Formula  Space group  Case  Theory  Remark  Result
PdSiS3  C2/m  -  TASK  -  directional harmonic mean hole mass ⟨1/m<sub>h</sub>*⟩⁻¹ 1.591 mₑ
Mg3BN3  P63/mmc  +1.5% biaxial strain in the (0001) plane  rVV10  without LO-TO splitting  highest phonon wavenumber at q = 0 (without LO–TO splitting) 1777 1/cm